Calculated properties

crystal, case, functional, remark, effective correlation energy U [eV]
an interstitial O2 molecule in amorphous InGaZnO4 of low density (5.24 g/cm³), mean over sites beside voids, HISS, "a learned potential made the glass; not checked against measurements, and a related check on crystals missed", 0.02